Simulation summary

* W3MoS4Se4 (Pm, monoclinic), neutral Se_W defect (site 1 of 3), 24-atom supercell, elemental reference states: PBE+D3(BJ) E_f 5.49 eV
* VTeSe, Ta_V defect in a sheet, 14.3% Ta substitution: LDA electron work function 5.09 eV
* InAlPAs (11-20) (P3m1, trigonal), film 6.2 angstroms in thickness: HSE06@PBE IP 5.79 eV
* CaF2-type nickel disilicide (110), film 15.2 angstroms in thickness: PBEsol electronic density of states near the Fermi level (within about 0.2 eV) 0.281 states/eV per atom
* Cu2ZnPbS4 (100) (I-4, tetragonal), film 5.5 angstroms in thickness: PBE surface energy 0.37 J m⁻²
* GeSi3C4 (Cm): PBE formation energy 0.44 eV per atom
* ZrO2 (zirconium(IV) oxide) (P42/nmc, tetragonal), (100) slab, film 3.6 angstroms in thickness: PBE0@PBE theoretical smallest direct gap 6.288 eV; vs observed: ZrO2 (tetragonal, P42/nmc): smallest direct gap 5.87 eV (film, nanostructure, 5 nm layers in Al2O3 nanolaminate, Al2O3 absorption subtracted, optical transmission and reflection)
* Ti3CN2 (001) (Immm, orthorhombic), film 18.0 angstroms in thickness: PBEsol electronic density of states near the Fermi level (within about 0.2 eV) 0.371 states/eV per atom